- clean InAs(001) with the β2(2×4) reconstruction, reaction Ga(C2H5)3(g) → Ga(C2H5)2* + C2H5* (dissociative adsorption; Ga(C2H5)2 goes to the As atom and C2H5 to the In atom) at a threefold atom at the trench's edge and the dimer atom that it bears (bare In and bare As), 2.96 nm² cell: r²SCAN+rVV10 length of the new Ga-As bond in the product 2.40 Å, length of the new C-In bond in the product 2.19 Å